When monoclinic ordered FeTe1.5Se0.5 [Pm] is calculated with r2SCAN, the Te–neighbour distance averaged over the 3 closest atoms is 2.533 Å and the Se–neighbour distance averaged over the 3 closest atoms is 2.478 Å.

We ran r2SCAN+D3(BJ) on monoclinic Bi3SbS2Te3Se [Cm] and found that its Te–neighbour distance averaged over the 3 closest atoms is 3.074 Å and its Se–neighbour distance averaged over the 3 closest atoms is 2.831 Å.

We ran PBE+D3(BJ) on monoclinic In6Te5S [Cm] and found that its Te–neighbour distance averaged over the 3 closest atoms is 2.901 Å.

When triclinic ordered PdTe0.75Se0.25S [P1] is calculated with PBEsol, the Te–neighbour distance averaged over the 3 closest atoms is 2.545 Å.